According to RPBE//rev-vdW-DF2, the reaction TiCl4* + Si* → TiCl3* + SiCl* on Si-terminated C49-TiSi2(021) (axes a < c < b) (remark: the barrier may be too low, as DFT didn't follow the whole path; DFT didn't follow the whole path) has a reaction barrier referenced to the separately adsorbed reactants of 0.72 eV.

At the r²SCAN+rVV10 level, a freestanding Hf<sub>0.5</sub>Zr<sub>0.5</sub>O<sub>2</sub> membrane with (001) faces and 3 cation layers, derived from the tetragonal P42/nmc polymorph (indexed with a = 3.6 Å, b = 3.6 Å, c = 5.2 Å, alternating Hf/Zr layers, no adsorbates) (remark: the same calculation in HSE06 missed its lab check; the k-mesh can miss a band edge) shows an average bulk-referenced IP of the two surfaces of 7.99 eV.

According to B3LYP-D4/C-PCM, the intermediate in the aqueous cleavage of the Si-N bond of SiH3-NHSiH3 (a cluster model of hydrogen-rich nitride or polysilazane) by HF with H3O⁺ (3 further explicit waters, etchant at 1 mol/L, its parts already together, associative path; at this point: adduct) has a Si–N distance to the leaving group of 2.153 Å, a new-bond length d(Si–F) of 1.736 Å and an angle θ between the newly formed bond and the bond to the leaving group (LG) of 179 °.

At the TASK on r²SCAN+rVV10 geometries level, 2H-MoSe<sub>2</sub> (space group P63/mmc) doped with 2.0×10²¹ cm⁻³ nitrogen occupying 6.25% of the selenium sites (layered crystal in bulk form, neutral dopant superlattice, r2SCAN+rVV10 cell parameters of the undoped host, SOC excluded) (remark: not checked against measurements; its carriers are neither clearly free nor bound) shows a ΔE<sub>C</sub> on doping (host-core aligned) of 0.130 eV, a band-unfolding weight of the CBM state of 81 % and a projection of the CBM state onto N of 0.5 %.

At the RPBE level, tetragonal SrCu<sub>2</sub>Si<sub>2</sub> (No. 139) shows a unit cell dimension a of 4.2455 Å and a lattice parameter c of 10.0396 Å. Experiment gives it a = 4.2, c = 10 Å (ThCr2Si2 type).

According to rev-vdW-DF2, the reaction H2* → 2 H* on Al-terminated RuAl(100) precovered with 1.9 tmm per nm² (1.07 nm² cell, tmm: trimethylenemethane) (remark: not checked against measurements) has an energy change of the surface reaction, each species adsorbed on its own of -0.29 eV.

At the rev-vdW-DF2 level, the band of the symmetric Si-C stretch of CH3 bonded to Si (mixed with the skeletal bend at Si bonded to two C, N and O; one mode per cell) at the reacting site after the step O-H* + SiMe2(NMe2)2 → O-SiMe2(NMe2)* + HNMe2 on surface-hydroxylated α-Al<sub>2</sub>O<sub>3</sub>(0001) with bridge-bonded OH at an areal density of 15.3 nm⁻² (simulation cell of 1.4 nm²) (remark: not checked against measurements; the product may have lower forms) shows an infrared intensity I<sub>⊥</sub> (per cell, field perpendicular to the surface plane) of 0.0 km/mol.

At the r²SCAN+rVV10 level, a regular Si-Si bond near the SiO<sub>2</sub>/Si(001) interface (model 2) (1.9 Å into the Si from interface 1, total charge 0, reaction: Si-Si + H2O → Si-OH + H-Si) (remark: one path at one site in one model; not checked against measurements) shows an E<sub>IS</sub> relative to neutral site + H<sub>2</sub>O(g) of -0.37 eV, an energy of the transition state with respect to the neutral site plus free H<sub>2</sub>O of 1.38 eV and a final-state energy on the reaction path, measured from the unreacted neutral site and isolated H<sub>2</sub>O of -0.80 eV.

According to HSE06, the point defect Mo<sub>Al</sub> in monoclinic Al<sub>7</sub>BN<sub>8</sub> (No. 8) (ordered compound, not a random alloy, Wyckoff site 4b, 4 × N at d<sub>avg</sub> = 1.90 Å) (remark: less sure for a partly filled d or f shell; a charge may not be stable; the host's gap may be too narrow) has an acceptor ionization energy (0/−1) of 3.86 eV, a (0/−1) defect level below the bottom of the conduction band of 1.19 eV, a (−1/−2) defect level above the top of the valence band of 4.04 eV and a (−1/−2) defect level below the bottom of the conduction band of 1.02 eV.

According to r²SCAN+rVV10//rev-vdW-DF2, Ti(CH<sub>3</sub>C(CH<sub>2</sub>)CH<sub>3</sub>)(CH<sub>3</sub>)Cl<sub>2</sub>* → Ti(CH<sub>3</sub>)Cl<sub>2</sub>* + CH<sub>3</sub>C(CH<sub>2</sub>)CH<sub>3</sub>* on the Al-terminated Al<sub>3</sub>Ti(110) surface (remark: the same calculation in rev-vdW-DF2 missed its lab check; the saddle is mainly another motion than the bond's breaking) has a transition-state energy relative to the adsorbed reactant of 0.72 eV.

At the DD-RSH-CAM level, interstitial Al in MgO (Fm-3m) shows a r<sub>min</sub>(Al–O), charge state q = +3 of 1.70 Å, a r<sub>min</sub>(Al–O), charge state q = +2 of 1.74 Å and a r<sub>min</sub>(Al–O), charge state q = +1 of 1.78 Å.

At the TASK on r²SCAN+rVV10 geometries level, a shorted metal-ferroelectric-metal structure of Pca2_1 ZrO<sub>2</sub>(001) with Rh(111) as top and bottom electrodes (8 cation layers, mismatch taken up by straining the fcc Rh, abrupt interfaces, no domain walls, P = 0 taken at cubic fluorite) (remark: the same calculation in HSE06 missed its lab check) shows a φ<sub>Bn</sub> at the interface where P points from the electrode into the film of 2.39 eV, a conduction-band offset from the electrode Fermi level (P toward the interface) of 2.82 eV, a p-type SBH (polarization away from the interface) of 2.73 eV and a hole Schottky barrier height with polarization pointing toward the interface of 2.30 eV.

At the HSE06 (partly with r²SCAN force constants) + T-matrix and Boltzmann transport level, the point defect Ni<sub>i</sub> in cubic BN (No. 216) (charge state +2, 2 unpaired electrons, free-carrier scattering neglected) (remark: the same calculation in r2SCAN missed its lab check on dopants that give free carriers; the defect's scattering is probably a little low; leaves out scattering by the defect's spin or reorientation) shows a κ<sub>L</sub> at room temperature with 1 × 10¹⁷ defects/cm³ of 898 W m⁻¹ K⁻¹, a phonon heat conductivity for 1 × 10¹⁸ defects per cubic centimetre at room temperature of 849 W m⁻¹ K⁻¹, a κ<sub>ph</sub> (T = 300 K, n<sub>def</sub> = 1 × 10¹⁹ cm⁻³) of 627 W m⁻¹ K⁻¹ and a phonon thermal conductivity at room temperature and a defect density of 1 × 10²⁰ cm⁻³ of 274 W m⁻¹ K⁻¹.

At the scalar-relativistic r²SCAN level, an isolated pair of neutral Ca and As atoms (lowest electronic state found, spin-unrestricted) shows a ⟨S²⟩ at 1.8 Å of 0.76, a ⟨S²⟩ at 2 Å of 0.76, a ⟨S²⟩ at 2.2 Å of 0.76 and a ⟨S²⟩ at 2.4 Å of 0.89.

At the PBEsol on rescaled r²SCAN geometries level, decohesion at a (111) layer of lithium atoms substituting for aluminum in cubic Al (No. 225) (Γ_Li = 3.63 nm⁻² (1 per 4 primitive 2D cells), cell charge q = 0, cleaved between atomic planes spaced by 2.30 Å) (remark: the same calculation in r2SCAN missed its lab check) shows a relaxed ΔW<sub>sep</sub> per Li atom (bulk-to-surface E<sub>seg</sub>, negative if embrittling) of -0.22 eV and a relative change in relaxed W<sub>sep</sub> vs. the pure crystal of -6.6 %.

According to LAK on r²SCAN geometries, an O atom (bonded to 2 In and 2 Zn at 2.00 to 2.21 Å) in amorphous In-Ga-Zn oxide (In:Ga:Zn = 3:1:1) (defect-free, quenched sample 4) (remark: such values missed their lab check; a learned potential made the glass) has a C_Q(¹⁷O) of 2.30 MHz.